First-principles data

HSE06 run on Sc8Zr2ZnHg in I4/mmm, tetragonal finished: formation energy = -0.1 eV atom⁻¹
HSE06 run on NbTaW2Si2 in Fmm2, orthorhombic finished: formation energy = -0.4 eV atom⁻¹
r2SCAN run on Mg2VO3 in C2/m finished: formation energy = -2.7 eV atom⁻¹
WC run on Si5CGe4 in R3m (remark: doubtful: it includes the strain energy of another functional's geometry) finished: formation energy = 0.2 eV atom⁻¹